Relaxed structures from a DFT study of interstitial H next to interstitial H in ZnSe (F-43m)

They can include metastable forms, forms that only their symmetry keeps from distorting, and reference structures, such as a clean host or a free molecule. Many lattices were held, and may come from another functional. Learned potentials proposed many of the starting structures, and made any amorphous part.

A supercell with the defect (2 H, 32 Se and 32 Zn atoms), relaxed in r2SCAN:
66
Lattice="0 11.333 0 -11.333 0 0 0 0 11.333" pbc="T T T"
Zn -11.325 0.002 0.001
Zn -8.505 2.839 0.003
Zn -11.331 5.657 0.003
Zn -8.513 8.494 -0.001
Se -9.917 1.431 1.415
Se -4.25 1.442 1.416
Se -7.083 4.251 1.416
Se -1.415 4.251 1.416
Se -9.914 7.072 1.414
Se -4.247 7.062 1.413
H -4.218 9.55 1.393
Se -7.121 9.921 1.413
Se -1.38 9.914 1.416
H -4.294 10.288 1.458
Zn -8.515 0.004 2.836
Zn -11.331 2.84 2.833
Zn -5.673 2.836 2.839
Zn -8.505 5.658 2.833
Zn -2.832 5.661 2.838
Zn -11.322 8.492 2.836
Zn -2.799 0.01 2.869
Zn -5.7 8.491 2.867
Se -7.083 1.416 4.249
Se -4.249 4.251 4.25
Se -1.415 7.085 4.249
Se -1.399 1.434 4.265
Se -9.915 4.251 4.252
Se -7.098 7.069 4.264
Se -9.916 9.917 4.253
Se -4.247 9.921 4.288
Zn -5.669 0.004 5.682
Zn -8.5 2.829 5.667
Zn -2.836 2.839 5.671
Zn -5.666 5.658 5.671
Zn -0.003 5.667 5.667
Zn -8.507 8.501 5.673
Zn -2.833 8.494 5.679
Zn -11.329 11.328 5.674
Se -9.915 1.419 7.082
Se -4.248 1.431 7.084
Se -7.085 4.251 7.082
Se -1.413 4.25 7.082
Se -9.916 7.083 7.082
Se -4.248 7.072 7.081
Se -7.086 9.917 7.083
Se -1.412 9.918 7.083
Zn -2.834 0.003 8.492
Zn -5.666 2.841 8.498
Zn -0.002 2.829 8.502
Zn -8.501 5.667 8.502
Zn -2.837 5.656 8.497
Zn -11.329 8.502 8.495
Zn -5.669 8.492 8.489
Zn -8.507 11.328 8.496
Se -7.098 1.434 9.898
Se -1.416 1.416 9.915
Se -9.915 4.251 9.912
Se -4.249 4.251 9.915
Se -7.082 7.085 9.915
Se -1.398 7.067 9.897
Se -9.916 9.918 9.912
Se -4.25 9.916 9.879
Zn -5.702 0.011 11.299
Zn -2.832 2.836 11.331
Zn -5.672 5.661 11.331
Zn -2.799 8.483 11.297

A supercell with the defect (2 H, 32 Se and 32 Zn atoms), relaxed in HSE06:
66
Lattice="0 11.333 0 -11.333 0 0 0 0 11.333" pbc="T T T"
Zn -11.326 0.002 0.002
Zn -8.505 2.841 0.003
Zn -11.329 5.655 0.003
Zn -8.513 8.494 0
Se -9.918 1.431 1.415
Se -4.25 1.435 1.418
Se -7.083 4.251 1.416
Se -1.417 4.25 1.416
Se -9.915 7.071 1.415
Se -4.246 7.067 1.413
H -4.217 9.547 1.391
Se -7.119 9.92 1.414
Se -1.385 9.914 1.416
H -4.296 10.287 1.462
Zn -8.515 0.005 2.834
Zn -11.33 2.843 2.833
Zn -5.672 2.835 2.838
Zn -8.504 5.657 2.833
Zn -2.832 5.663 2.838
Zn -11.323 8.493 2.835
Zn -2.797 0.013 2.87
Zn -5.699 8.489 2.866
Se -7.083 1.416 4.249
Se -4.25 4.251 4.249
Se -1.416 7.086 4.249
Se -1.398 1.435 4.267
Se -9.915 4.251 4.253
Se -7.098 7.069 4.265
Se -9.917 9.917 4.253
Se -4.247 9.921 4.285
Zn -5.669 0.005 5.681
Zn -8.5 2.829 5.666
Zn -2.837 2.841 5.672
Zn -5.667 5.657 5.671
Zn -0.003 5.668 5.666
Zn -8.506 8.503 5.673
Zn -2.833 8.494 5.679
Zn -11.328 11.328 5.675
Se -9.916 1.419 7.083
Se -4.249 1.431 7.084
Se -7.086 4.251 7.082
Se -1.412 4.25 7.082
Se -9.915 7.083 7.081
Se -4.249 7.072 7.081
Se -7.086 9.917 7.083
Se -1.413 9.918 7.083
Zn -2.837 0.003 8.492
Zn -5.666 2.843 8.497
Zn -0.003 2.828 8.503
Zn -8.5 5.668 8.503
Zn -2.837 5.655 8.496
Zn -11.326 8.505 8.492
Zn -5.668 8.493 8.489
Zn -8.508 11.328 8.495
Se -7.099 1.435 9.898
Se -1.417 1.415 9.916
Se -9.915 4.25 9.912
Se -4.25 4.251 9.916
Se -7.083 7.086 9.915
Se -1.394 7.064 9.894
Se -9.917 9.918 9.913
Se -4.249 9.913 9.884
Zn -5.702 0.012 11.298
Zn -2.832 2.834 11.332
Zn -5.671 5.663 11.331
Zn -2.793 8.477 11.294

A supercell with the defect (2 H, 32 Se and 32 Zn atoms), relaxed in PBEsol:
66
Lattice="0 11.333 0 -11.333 0 0 0 0 11.333" pbc="T T T"
Zn -11.326 0.001 0.003
Zn -8.505 2.839 0.003
Zn -11.33 5.655 0.003
Zn -8.513 8.494 0
Se -9.918 1.431 1.415
Se -4.25 1.442 1.417
Se -7.084 4.251 1.416
Se -1.415 4.25 1.416
Se -9.914 7.072 1.415
Se -4.245 7.063 1.411
H -4.197 9.546 1.362
Se -7.119 9.922 1.412
Se -1.384 9.913 1.416
H -4.331 10.295 1.499
Zn -8.515 0.005 2.835
Zn -11.331 2.841 2.834
Zn -5.674 2.837 2.84
Zn -8.504 5.658 2.835
Zn -2.831 5.66 2.839
Zn -11.322 8.492 2.835
Zn -2.802 0.012 2.865
Zn -5.692 8.494 2.859
Se -7.083 1.416 4.25
Se -1.415 7.086 4.249
Se -1.399 1.434 4.265
Se -9.915 4.252 4.252
Se -4.249 4.251 4.25
Se -7.094 7.072 4.261
Se -9.916 9.917 4.252
Se -4.246 9.923 4.285
Zn -5.668 0.005 5.682
Zn -8.501 2.829 5.667
Zn -2.836 2.839 5.672
Zn -5.668 5.658 5.67
Zn -0.003 5.667 5.667
Zn -8.505 8.501 5.672
Zn -2.833 8.494 5.679
Zn -11.329 11.328 5.674
Se -9.916 1.419 7.082
Se -4.248 1.431 7.084
Se -7.086 4.251 7.082
Se -1.412 4.25 7.082
Se -9.914 7.083 7.081
Se -4.248 7.073 7.08
Se -7.086 9.917 7.082
Se -1.413 9.918 7.083
Zn -2.836 0.001 8.493
Zn -5.667 2.841 8.498
Zn -0.004 2.828 8.503
Zn -8.5 5.667 8.503
Zn -2.837 5.656 8.496
Zn -11.326 8.504 8.493
Zn -5.668 8.492 8.489
Zn -8.508 11.328 8.496
Se -7.098 1.434 9.899
Se -1.416 1.415 9.916
Se -9.915 4.25 9.912
Se -4.249 4.251 9.914
Se -7.082 7.086 9.915
Se -1.395 7.066 9.895
Se -9.916 9.917 9.912
Se -4.249 9.913 9.884
Zn -5.698 0.011 11.302
Zn -2.831 2.835 11.33
Zn -5.672 5.66 11.33
Zn -2.798 8.478 11.298

A supercell with the defect (2 H, 32 Se and 32 Zn atoms), relaxed in RPBE:
66
Lattice="0 11.333 0 -11.333 0 0 0 0 11.333" pbc="T T T"
Zn -11.326 0.001 0.003
Zn -8.506 2.841 0.004
Zn -11.329 5.654 0.005
Zn -8.512 8.493 0
Se -9.918 1.431 1.415
Se -4.25 1.441 1.417
Se -7.083 4.251 1.416
Se -1.416 4.251 1.416
Se -9.914 7.071 1.415
Se -4.247 7.065 1.414
H -4.211 9.551 1.382
Se -7.119 9.922 1.412
Se -1.383 9.914 1.416
H -4.307 10.289 1.471
Zn -8.515 0.005 2.835
Zn -11.33 2.843 2.832
Zn -5.673 2.836 2.84
Zn -8.505 5.656 2.833
Zn -2.832 5.662 2.839
Zn -11.322 8.492 2.835
Zn -2.795 0.019 2.871
Zn -5.702 8.488 2.868
Se -7.083 1.415 4.25
Se -4.25 4.251 4.249
Se -1.415 7.086 4.249
Se -1.395 1.438 4.269
Se -9.915 4.251 4.253
Se -7.1 7.067 4.266
Se -9.916 9.917 4.252
Se -4.245 9.922 4.286
Zn -5.668 0.005 5.681
Zn -8.501 2.828 5.667
Zn -2.837 2.842 5.673
Zn -5.667 5.656 5.671
Zn -0.003 5.668 5.667
Zn -8.507 8.503 5.674
Zn -2.833 8.493 5.679
Zn -11.328 11.326 5.675
Se -9.916 1.419 7.082
Se -4.248 1.431 7.084
Se -7.087 4.251 7.082
Se -1.41 4.25 7.082
Se -9.915 7.083 7.081
Se -4.248 7.071 7.08
Se -7.085 9.917 7.082
Se -1.413 9.917 7.083
Zn -2.837 0.001 8.493
Zn -5.665 2.843 8.496
Zn -0.004 2.827 8.504
Zn -8.5 5.668 8.503
Zn -2.838 5.653 8.496
Zn -11.326 8.504 8.493
Zn -5.668 8.492 8.488
Zn -8.509 11.326 8.495
Se -7.103 1.438 9.894
Se -1.416 1.414 9.916
Se -9.916 4.25 9.911
Se -4.25 4.251 9.916
Se -7.082 7.086 9.915
Se -1.393 7.062 9.893
Se -9.916 9.917 9.913
Se -4.25 9.913 9.883
Zn -5.705 0.019 11.295
Zn -2.831 2.834 11.331
Zn -5.672 5.662 11.332
Zn -2.794 8.473 11.293
